Computed values

We ran ωB97M-V/SMD//B3LYP-D4 on aqueous Al(OH)2(H2O)-NHAl(OH)2(H2O) (before any attack on the bond shown by the dash) and found that its WBI(Al–N_leaving) is 0.43, its IAO partial charge of the central Al is 1.55 e, its IAO atomic charge on the departing N atom is -1.07 e, its highest occupied orbital eigenvalue ε_H is -10.821 eV and its ε_LUMO (orbital may be diffuse) is 0.446 eV.
We ran ωB97M-V/SMD//B3LYP-D4 on the transition state in the aqueous cleavage of the Al-N bond of AlF2(H2O)-NHAl(OH)2(H2O) (a cluster model of AlN) by water (3 further explicit waters, in pure water, hydrolysis; at this point: Al-N breaks) and found that its WBI(Al–N_leaving) is 0.10, its IAO partial charge of the central Al is 1.58 e and its IAO atomic charge on the departing N atom is -1.07 e.